r2SCAN+rVV10 with dielectric-dependent hybrid r2SCAN band edges predicts that AgInSe2(110) grown on InP(110) (remark: not checked against measurements) has a valence band offset of AgInSe2 with respect to InP of -0.07 eV and a conduction band offset of AgInSe2 with respect to InP of -0.56 eV.

r2SCAN+rVV10 with HSE06 band edges predicts that the PtS2/WSSe vdW heterojunction has a conduction band offset of PtS2 with respect to WSSe of -0.877 eV.